DFT results

Mg3Cd4S5Se2 in R3m by GGA-PBEsol => enthalpy of formation -0.92 eV/atom
Pb4ZnCuO6 (lead zinc copper oxide) in C2/m by GGA-PBEsol => magnetic moment per atom 0.08 μB per atom
ordered InP0.2As0.8 in I-4m2 by SevenNet-l3i5+D3(BJ) (machine-learned potential) => elastic stiffness coefficient c44 27.34 GPa, ν (Hill average) 0.321, HV (empirical estimate) 3.415 GPa, longitudinal wave speed cL in a polycrystal 3.995 km/s, transverse elastic wave velocity in the polycrystal 2.053 km/s, Debye temperature from elastic wave velocities 225.4 K
SrCaMgS3 (strontium calcium magnesium sulfide) in C2/c by r²SCAN+SOC => calculated bandgap energy 3.05 eV
Cs2SrMgBr6 in Fm-3m by PBEsol+SOC => calculated lowest direct bandgap 3.754 eV
Sr2TlInBr5Cl in P1 by r²SCAN+SOC => mean atomic volume 38.2 Å³ per atom
ordered Cd0.25Zn0.75Se0.75Te0.25 in R3m by HISS => calculated lowest direct bandgap 2.238 eV
L10 PdZn in P4/mmm by rSCAN => calculated bandgap energy 0.00 eV
NbMo2Pt in P4/mmm by PBEsol+SOC (remark: doubtful: it includes the strain energy of another functional's geometry) => enthalpy of formation -0.16 eV/atom
ordered Cd0.75Zn0.25S0.75Te0.25 in Pm by GGA-PBEsol => electron band mass 0.11 m_e
Zr4ZnSiC2 in P-6m2 by GGA-PBEsol => near-Fermi-level density of states (DOS, window half-width ≈ 0.2 eV) 0.581 states/eV per atom, Voigt–Reuss–Hill shear modulus 64.10 GPa, polycrystalline Young's modulus (Hill) 166.1 GPa, elastic stiffness coefficient c11 247.8 GPa, elastic stiffness coefficient c12 94.26 GPa, elastic stiffness coefficient c13 80.23 GPa
MgYScHfO6 in R3, -2.4% (0001) biaxial strain by DFT-LDA => strain energy Es 15.49 meV/atom, average in-plane normal stress (+ tensile, − compressive) -8.945 GPa